Computed values

When an O atom (neighbours Ga at 1.86 Å (which has 4 O), Ga at 1.91 Å (3 O), Ga at 1.92 Å (4 O); 3.04 Å from the defect) at an O vacancy (charge +1; the missing O was bonded to 1 Ga and 3 Zn; nearest metals Ga at 1.8 Å, Zn at 2.1 Å, Zn at 2.7 Å, Ga at 2.8 Å and Zn at 3.1 Å) in gallium zinc oxide (amorphous, 1 Ga per 1 Zn) is calculated with HSE06 on r2SCAN geometries (remark: a learned potential made the glass; this form is never the stable one in HSE06), the integrated s spin density within the atom's PAW sphere is 0.008 electrons and the p-orbital spin population in the atom's PAW sphere is 0.037 electrons. We ran r²SCAN on an O atom (bonded to 2 In and 1 Ga; 2.92 Å from the defect) at an O vacancy holding one H (charge -1; as H on metal; the missing O was bonded to 2 Ga and 2 Zn; nearest metals Ga at 1.8 Å, Zn at 2.5 Å, Ga at 2.9 Å, In at 3.3 Å and Zn at 3.5 Å) in amorphous InGaZnO4 of low density (5.24 g/cm³) (remark: such values missed their lab check; a learned potential made the glass; it may ionize in a larger cell; metals trap two of the electrons, and in HSE06 such forms are almost never as stable as charge +1; includes a lasting rearrangement of the glass; the sign means little, as η is near 1) and found that its ¹⁷O QCC (C_Q) is -3.73 MHz and its electric-field-gradient (EFG) asymmetry η is 0.93. When Be3Nb (R-3m, rhombohedral) (cell and coordinates from the r²SCAN meta-GGA) is calculated with r2SCAN with spin–orbit coupling + Boltzmann transport with a constant mean free path (remark: the same calculation in r2SCAN missed its lab check), the effective carrier density derived from the magnitude of the averaged Hall coefficient at 295 K is 1.47 ×10²² cm⁻³ and the Hall mobility per nanometre of carrier mean free path (T = 295 K) is 2.22 cm²/(V s). We ran G₀W₀@r2SCAN + r2SCAN relaxation energies on a lead substitutional on silicon in α-Si3N4 (Wyckoff 6c, CN = 4 (N), d_avg = 1.74 Å) (remark: spin-orbit coupling matters here, and is left out; the host's gap may be too narrow; not converged with the cell's size; not checked against measurements) and found that its ε(-2/0) − E_v is 3.52 eV. When one NH3 molecule in amorphous organosilicate dielectric (SiCOH) averaging 0.33 methyl groups per silicon atom (simulated as Si30C10O55H30) (site of lowest insertion energy in one supercell, nearest atom of the unperturbed glass 2.22 Å from its center, tightest contact N–Si 2.01 Å, thermal motion neglected) is calculated with r2SCAN+rVV10 (remark: the glass is a bond-switching model), the net Bader charge on the molecule is 0.05 e, the bond length (maximum over the molecule's bonds) is 1.023 Å, the maximum atomic displacement of the glass is 0.46 Å and the glass strain energy is 1.22 eV. We ran r2SCAN+rVV10 on a free-standing (100) film of 6 cation layers cut from antipolar orthorhombic (Pbca) Hf0.5Zr0.5O2 (indexed on a 10.0 × 5.2 × 5.1 Å cell, Hf and Zr in alternate planes, at -1.5% biaxial strain, bare) (remark: this method missed its lab check) and found that its relaxation of the metal-layer spacing d_1,2 compared with the bulk crystal (first layer on the side with the higher vacuum energy level) is 11.1 %, its relaxation of the metal-layer spacing d_2,3 compared with the bulk crystal (first layer on the side with the higher vacuum energy level) is -0.2 %, its relaxation of the metal-layer spacing d_3,4 compared with the bulk crystal (first layer on the side with the higher vacuum energy level) is 0.1 %, its relaxation of the metal-layer spacing d_4,5 compared with the bulk crystal (first layer on the side with the higher vacuum energy level) is 0.1 % and its relaxation of the metal-layer spacing d_5,6 compared with the bulk crystal (first layer on the side with the higher vacuum energy level) is -1.8 %. We ran harmonic transition-state theory on rev-vdW-DF2 on the reaction N2H4* → 2 NH2* on Rh(111) precovered with 4.0 NH per nm² (1.01 nm² cell) (remark: this method missed its lab check on clean surfaces' barriers) and found that its log10(k_f/s⁻¹) at 200 °C is 8.6, its log10(k_f/s⁻¹) at 300 °C is 9.2, its log10(k_f/s⁻¹) at 400 °C is 9.7 and its log10 of the backward rate constant in site⁻¹ s⁻¹ at 300 °C and unit coverages is -0.8. We ran PBEsol + Boltzmann transport with a constant mean free path on TaSnS2 (P63/mmc, hexagonal) (cell and coordinates from the r²SCAN meta-GGA) (remark: the same calculation in r2SCAN missed its lab check; may not be converged; so anisotropic that a polycrystal's value can lie far from the mean) and found that its effective carrier density derived from the magnitude of the averaged Hall coefficient at 295 K is 0.850 ×10²² cm⁻³ and its Hall mobility per nanometre of carrier mean free path (T = 295 K) is 2.92 cm²/(V s). When Mo(CO)6 adsorbed on a full inhibitor layer of pivalic acid (bound by tBuCOOH + OH* → C5H9O2* + H2O; 3.6 per nm²) on amorphous Al2O3 with 7.2 OH/nm² (A = 1.11 nm² per cell) is calculated with ωB97M-V//r2SCAN+rVV10 (remark: not checked against measurements; one patch of a glass that a learned potential made; the slab has a lower form), the molecular E_ads, negative for exothermic adsorption is -0.41 eV. We ran transition-state theory on r2SCAN+rVV10 on the reaction Ru(chd)(CO)3 → Ru(chd)(CO)2* + CO (Ru(chd)(CO)3 = tricarbonyl(1,3-cyclohexadiene)ruthenium) at a full inhibitor layer of trimethoxy(propyl)silane (bound by Si(nPr)(OMe)3 + H* → SiC5H13O2* + CH4O; 2.8 per nm²) on amorphous SiO2 with 4.1 OH/nm² (1.45 nm² supercell, gas pressure 10 Pa) (remark: not checked against measurements; from a constrained structure, not a true saddle; one patch of a glass that a learned potential made; the slab has a lower form; with estimated vibrations) and found that its log10 of the prefactor of the reaction from the adsorbed state in s⁻¹ at 250 °C is 13.9 and its log10 of the surface reaction rate constant relative to the adsorbed state, k in s⁻¹, T = 250 °C is -25.5. When one H2O molecule in a-Si2N2O (at one cell's limiting aperture, a ring window of 7 Si, 6 N and 1 O atoms, centered 0.96 Å from the closest atom of the undeformed glass, nearest contact H–O 1.38 Å) is calculated with transition-state theory on r2SCAN+rVV10 (remark: not checked against measurements; a learned potential made the glass; for the intact gas, which may also react with the glass; uncertain by an order of magnitude or more; a real film may be far more permeable), the log10 permeability coefficient (mol m⁻¹ s⁻¹ Pa⁻¹) for that cell at 200 °C, dilute gas is -46.0, the log10 permeability coefficient (mol m⁻¹ s⁻¹ Pa⁻¹) for that cell at 400 °C, dilute gas is -37.2 and the log10 permeability coefficient (mol m⁻¹ s⁻¹ Pa⁻¹) for that cell at 900 °C, dilute gas is -28.3. We ran optB88-vdW//r2SCAN+rVV10 on the reaction [C4H10N]* + MoCl5 → Cl* + [C4H10N]MoCl4 at a full inhibitor layer of butylamine (bound by BuNH2 → C4H10N* + ½ H2; 5.6 per nm²) on clean TiN(100) (A = 1.78 nm² per cell) (remark: not checked against measurements; in the adsorbed product the ligand only bridges to the surface) and found that its reaction energy to the adsorbed products, relative to the separated reactants is -1.55 eV. We ran r²SCAN on the (111) ISF in Al (Fm-3m, cubic) (supercell of reduced length) (remark: rough) and found that its excess volume per unit fault area, ΔV/A is 0.06 Å. We ran transition-state theory on HSE06-D3(BJ)//r2SCAN+rVV10 with a ωB97M-V cluster correction on the etch step (*Si)CF3 + HF(g) → *SiF + CHF3(g) (HF breaking the last C-Si back bond; once the site has reacted with 2 F2; C in place of the reacting Si atom) on Si(100)-(2×1):F with one F per dimer atom (simulation cell of 1.18 nm²) (remark: r2SCAN+rVV10 missed its lab check on barriers) and found that its log₁₀ of the barrier-crossing rate (s⁻¹ per free site) from the gas phase at 25 °C and 1 Torr is -26.1, its log₁₀ of the barrier-crossing rate (s⁻¹ per free site) from the gas phase at 250 °C and 1 Torr is -13.5, its log₁₀ of the barrier-crossing rate (s⁻¹ per free site) from the gas phase at 600 °C and 1 Torr is -6.7, its log10 of the rate constant in s⁻¹ for reaction from the adsorbed state at 25 °C is -20.5 and its log10 of the rate constant in s⁻¹ for reaction from the adsorbed state at 250 °C is -6.2. We ran r²SCAN on vacancy-mediated germanium diffusion on the gallium sublattice in GaAs (path: the lowest for long-range travel, charge -2) (remark: a rival form or path lies close; this method missed its lab check) and found that its diffusion barrier at -1.5% volume change under isotropic (hydrostatic) strain is 2.228 eV, its diffusion barrier at +1.5% volume change under isotropic (hydrostatic) strain is 2.210 eV, its activation energy for migration in the most favorable orientation, (001) biaxial strain of -2% is 2.032 eV, its activation energy for migration in the most favorable orientation, (001) biaxial strain of +2% is 2.075 eV, its migration energy at -1% strain under uniaxial stress along [110], most favorable orientation is 2.163 eV and its migration energy at +1% strain under uniaxial stress along [110], most favorable orientation is 2.182 eV. We ran B2GP-PLYP-D3(BJ)//ωB97X-D3(BJ) on the gas-phase electron-impact dissociative ionization GeCl3Br + e⁻ → Br⁺ + GeCl3 + 2e⁻ (remark: not checked against measurements) and found that its thermochemical reaction threshold ΔE(0 K) is 14.86 eV.